Calculated properties

compound  case  theory  remark  result
amorphous HfO₂ slab terminated by 6.7 F per nm²  reaction Ru(tmm)(CO)3 → Ru(tmm)(CO)2* + CO (Ru(tmm)(CO)3 = tricarbonyl(trimethylenemethane)ruthenium) at a full inhibitor layer of butanethiol (bound by BuSH + F* → C4H9S* + HF; 4.2 per nm²), less one molecule per cell,, 1.19 nm² of surface per supercell  optB88-vdW//r2SCAN+rVV10  not checked against measurements; one patch of a glass that a learned potential made; the slab has a lower form  transition-state energy relative to the separated reactants 0.84 eV; activation barrier from the adsorbed state 1.79 eV; shift of the transition-state energy by the inhibitor, inhibited less uninhibited surface, each at its best site 0.27 eV; reaction energy from the separated reactants to the adsorbed products 0.76 eV; reaction energy from the separated reactants to the separated products 0.77 eV
amorphous WO3 with 4.1 OH per nm² (a model of tungsten's native oxide), carrying the product of O-H* + Mo(cht)(CO)3 → O-Mo(CO)3(cht·H)*  reaction Mo(CO)3(cht·H)* + H2 → MoH(CO)3(cht·H)* + H* (with that H on an atom that held the fragment), 1.46 nm² slab cell, gas phase at 10 Pa  transition-state theory on r2SCAN+rVV10  not checked against measurements; a by-product's leaving isn't counted; a lower path may exist; a product has no bond to the surface, and might desorb; an unconfirmed saddle; one patch of a glass that a learned potential made; other bonds change too; the precursor's own reaction is doubtful; the product can fall back, so it assumes a further step that takes 1 s; with estimated vibrations  log10 of the site-normalized net reaction rate in s⁻¹ at 150 °C, with competing channels neglected -13.4; log10 of the site-normalized net reaction rate in s⁻¹ at 250 °C, with competing channels neglected -13.1; log10 of the site-normalized net reaction rate in s⁻¹ at 350 °C, with competing channels neglected -12.9; log10 of the site-normalized net reaction rate in s⁻¹ at 450 °C, with competing channels neglected -12.7
model ruthenium native oxide, disordered RuO₂ on Ru(0001), OH density 3.8 per nm²  reaction C4H9S* + H2 → BuSH + H* at a full inhibitor layer of butanethiol (bound by BuSH + OH* → C4H9S* + H2O; 3.8 per nm²), 1.57 nm² of surface per supercell  r2SCAN+rVV10  this method missed its lab check on layers' densities and losses; a structure isn't fully relaxed; its electronic state is in doubt; one patch of a glass that a learned potential made  activation barrier from the adsorbed state 1.27 eV; transition-state energy relative to the separated reactants 0.85 eV
Si₀.₅Ge₀.₅(100) with Si–Ge dimers each carrying OH on the Si and H on the Ge, the OH alternating sides along the row  reaction O-H* + Hf(NMe2)4 → O-Hf(NMe2)3* + HNMe2 (Hf(NMe2)4 = tetrakis(dimethylamido)hafnium), 1.22 nm² slab cell, gas phase at 10 Pa  transition-state theory on ωB97M-V//r2SCAN+rVV10  r2SCAN+rVV10 missed its lab check on sticking probabilities; an upper limit; no saddle was found; one random arrangement of the alloy  log10 of the site-normalized net reaction rate in s⁻¹ at 150 °C, with competing channels neglected 4.1; log10 of the site-normalized net reaction rate in s⁻¹ at 250 °C, with competing channels neglected 4.1; log10 of the site-normalized net reaction rate in s⁻¹ at 350 °C, with competing channels neglected 4.0; log10 of the site-normalized net reaction rate in s⁻¹ at 450 °C, with competing channels neglected 4.0
bare W(110) surface  reaction [C6H6N]* + MoO2Cl2 → Cl* + [C6H6N]MoO2Cl* at a full inhibitor layer of aniline (bound by aniline → C6H6N* + ½ H2; 2.7 per nm²), 1.48 nm² slab cell, gas phase at 10 Pa  transition-state theory on rev-vdW-DF2//r2SCAN+rVV10  not checked against measurements; no saddle was found; the product can fall back, so it assumes a further step that takes 1 s; the products lie above the transition state; with estimated vibrations  log10 of the site-normalized net reaction rate in s⁻¹ at 250 °C, with competing channels neglected -17.4; log10 of the site-normalized net reaction rate in s⁻¹ at 400 °C, with competing channels neglected -13.5; log10 of the site-normalized net reaction rate in s⁻¹ at 550 °C, with competing channels neglected -11.2
bare TiN(100)  MoCl5 adsorbed on a full inhibitor layer of ethanethiol (bound by EtSH → C2H5S* + ½ H2; 5.0 per nm²), less one molecule per cell,, 1.78 nm² cell  r2SCAN+rVV10  not checked against measurements  ΔE_ads for the molecularly adsorbed state (negative = stable) -3.71 eV
bare Cu(111) surface  reaction Ru(tmm)(CO)3 → Ru(tmm)(CO)2* + CO* (Ru(tmm)(CO)3 = tricarbonyl(trimethylenemethane)ruthenium) at a full inhibitor layer of (dimethylamino)dimethyl(octyl)silane (bound by SiMe2(nOct)(NMe2) → SiC12H28N* + ½ H2; 1.3 per nm²), 1.48 nm² slab cell, gas phase at 10 Pa  transition-state theory on rev-vdW-DF2//r2SCAN+rVV10  not checked against measurements; from a constrained structure, not a true saddle; the inhibitors move aside, over an unknown barrier; the top may be a constrained point on the way into the layer; with estimated vibrations  Arrhenius activation energy for reaction from the adsorbed state (250 °C) 1.16 eV; log10 k_fwd (k_fwd in s⁻¹, adsorbed reactant) at 250 °C 0.9; common logarithm of the rate coefficient for the reverse process (per second) at 250 °C 0.3; log10(r_fwd / s⁻¹) per site at 250 °C, reverse reaction neglected -8.6
non-crystalline Si₃N₄ with areal densities of 4.3 F and 4.3 NH per square nanometre  reaction RuCp2 → Ru(C5H5)* + C5H5* (opening one of the surface's Si-N bonds; RuCp2 = bis(cyclopentadienyl)ruthenium), 1.16 nm² slab cell, gas phase at 10 Pa  transition-state theory on r2SCAN+rVV10  this method missed its lab check on sticking probabilities; a higher saddle may lie on the way; crowded by its periodic images; its edge-sharing tetrahedra may be unusually reactive; one patch of a glass that a learned potential made; the saddle covers only part of the step; the slab has a lower form; with estimated vibrations  base-10 logarithm of the Arrhenius A factor for reaction from the adsorbed precursor state in s⁻¹ at 250 °C 12.9; log10 k_fwd (k_fwd in s⁻¹, adsorbed reactant) at 250 °C -14.9
4H-SiC(0001), with one OH on each top Si atom  (cyclopentadienyl)tris(dimethylamido)hafnium adsorbed, 0.98 nm² cell  ωB97M-V//r2SCAN+rVV10  not checked against measurements; on the hexagonally stacked one of this polytype's two terraces  ΔE_ads for the molecularly adsorbed state (negative = stable) -0.88 eV
Si(100)-(2×1), with one OH and one H on each dimer, and every OH on the same side of the row  tricarbonyl(trimethylenemethane)ruthenium adsorbed on a full inhibitor layer of (dimethylamino)trimethylsilane (bound by SiMe3(NMe2) + H* → SiC3H9* + C2H7N; 3.4 per nm²), less one molecule per cell,, 1.18 nm² cell  transition-state theory on HSE06-D3(BJ)//r2SCAN+rVV10  not checked against measurements; with estimated vibrations  Arrhenius activation energy for molecular desorption (250 °C) 0.67 eV; base-10 logarithm of the rate constant for desorption of the intact molecule in s⁻¹ at 150 °C 9.5; base-10 logarithm of the rate constant for desorption of the intact molecule in s⁻¹ at 250 °C 11.1; base-10 logarithm of the rate constant for desorption of the intact molecule in s⁻¹ at 350 °C 12.1
bare Ru(0001) surface  reaction Cu(hfac)2 → C10HCuF12O4* + H* (by C-H scission; Cu(hfac)2 = bis(hexafluoroacetylacetonato)copper), 1.57 nm² slab cell, gas phase at 10 Pa  transition-state theory on r2SCAN+rVV10  this method missed its lab check on sticking probabilities; assumes that the H is carried off; crowded by its periodic images; the adsorbed molecule has a nearly broken bond  log10 of the site-normalized net reaction rate in s⁻¹ at 150 °C, with competing channels neglected -3.6; log10 of the site-normalized net reaction rate in s⁻¹ at 250 °C, with competing channels neglected -0.3; log10 of the site-normalized net reaction rate in s⁻¹ at 350 °C, with competing channels neglected 1.9; log10 of the site-normalized net reaction rate in s⁻¹ at 450 °C, with competing channels neglected 3.4
bare cubic TaN(100), distorted  reaction SiMe2(NMe2)2 → SiMe2(NMe2)* + NMe2* (SiMe2(NMe2)2 = bis(dimethylamino)dimethylsilane), 1.54 nm² slab cell, gas phase at 10 Pa  transition-state theory on optB88-vdW//r2SCAN+rVV10  r2SCAN+rVV10 missed its lab check on sticking probabilities; a structure isn't fully relaxed; its electronic state is in doubt; the ideal slab's distortion is peculiar to this cell  Arrhenius activation energy for reaction from the adsorbed state (250 °C) 0.05 eV; log10 k_fwd (k_fwd in s⁻¹, adsorbed reactant) at 250 °C 12.8; common logarithm of the rate coefficient for the reverse process (per second) at 250 °C 11.4; log10(r_fwd / s⁻¹) per site at 250 °C, reverse reaction neglected 4.3
amorphous SiO₂ film surface with an areal OH density of 4.1/nm²  bis(N,N'-diisopropylacetamidinato)cobalt adsorbed, 1.45 nm² of surface per supercell  HSE06-D3(BJ)//r2SCAN+rVV10  not checked against measurements; one patch of a glass that a learned potential made; the slab has a lower form  ΔE_ads for the molecularly adsorbed state (negative = stable) -1.51 eV
bare Mo(110) surface  (tert-butylimido)tris(dimethylamido)tantalum adsorbed on a full inhibitor layer of butanethiol (bound by BuSH → C4H9S* + ½ H2; 5.9 per nm²), 1.54 nm² of surface per supercell  optB88-vdW//r2SCAN+rVV10  not checked against measurements  ΔE_ads for the molecularly adsorbed state (negative = stable) -0.85 eV
amorphous Al₂O₃ film surface with an areal OH density of 7.2/nm²  reaction O-[C5H10F3Si]* + MoO2Cl2 → O-MoO2Cl* + [C5H10F3Si]Cl at a full inhibitor layer of (dimethylamino)dimethyl(3,3,3-trifluoropropyl)silane (bound by SiMe2(C2H4CF3)(NMe2) + H* → SiC5H10F3* + C2H7N; 1.8 per nm²), less one molecule per cell,, 1.11 nm² slab cell, gas phase at 10 Pa  transition-state theory on rev-vdW-DF2//r2SCAN+rVV10  not checked against measurements; one patch of a glass that a learned potential made; the slab has a lower form; with estimated vibrations  log10 of the site-normalized net reaction rate in s⁻¹ at 250 °C, with competing channels neglected -3.5; log10 of the site-normalized net reaction rate in s⁻¹ at 400 °C, with competing channels neglected -2.8; log10 of the site-normalized net reaction rate in s⁻¹ at 550 °C, with competing channels neglected -2.4
(0001) surface of wurtzite CoO bearing 5.7 bridging OH groups per square nanometre, representing cobalt native oxide  reaction O-H* + MoO2Cl2 → O-MoO2Cl* + HCl at a full inhibitor layer of butylphosphonic acid (bound by BuPO3H2 → PC4H10O3* + H*; 2.8 per nm²), 1.40 nm² slab cell, gas phase at 10 Pa  transition-state theory on optB88-vdW//r2SCAN+rVV10  not checked against measurements; an unconfirmed saddle; its electronic state is in doubt; other bonds change too; this method nearly closes the oxide's gap; with estimated vibrations  common logarithm of the rate coefficient for the reverse process (per second) at 400 °C 8.5